Calculated properties

| Formula | Space group | System | Method | Remark | Result |
|---|---|---|---|---|---|
| monoclinic HfO2 | - | Os replacing Hf, charge -1, spin 1/2, about C1 symmetry, nucleus: O with 1 Os at 2.01 Å and 2 Hf at 2.01 to 2.12 Å, 2.01 Å from the atom with the most spin | DD-PBE0 on HSE06 geometries | - | isotropic hyperfine parameter a for ¹⁷O -1.90 MHz; A_dip(¹⁷O) (A∥ = A_iso + 2A_dip) -6.05 MHz; ¹⁷O quadrupolar coupling constant CQ -3.43 MHz; ∫(ρ↑ − ρ↓) dV over the atom's Voronoi cell 0.041 electrons |
| theta-Al2O3 | - | H-vacancy pair (H_i–V_Al), charge +1, spin 3/2, on the Al site with 4 O at a mean 1.77 Å, about Cs symmetry, nucleus: O with 3 Al at 1.80 to 1.94 Å, 3.0 Å from the atom with the most spin, mean of 2 alike | DD-PBE0 on HSE06 geometries | - | isotropic hyperfine parameter a for ¹⁷O -16.1 MHz; A_dip(¹⁷O) (A∥ = A_iso + 2A_dip) -27.2 MHz; ¹⁷O quadrupolar coupling constant CQ -7.04 MHz; ∫(ρ↑ − ρ↓) dV over the atom's Voronoi cell 0.493 electrons |
| monoclinic ZrO2 | P21/c | C on O's site next to Nb on Zr's site, charge 0, spin 1/2, on the O site with 4 Zr at a mean 2.21 Å, about C1 symmetry, nucleus: O with 3 Zr at 2.14 to 2.27 Å and 1 Nb at 2.33 Å, 2.63 Å from the atom with the most spin | r²SCAN on HSE06 geometries | this charge is never the stable one; in a test radical the isotropic part was over 25% off the all-electron value | isotropic hyperfine parameter a for ¹⁷O -17.3 MHz; A_dip(¹⁷O) (A∥ = A_iso + 2A_dip) -5.08 MHz |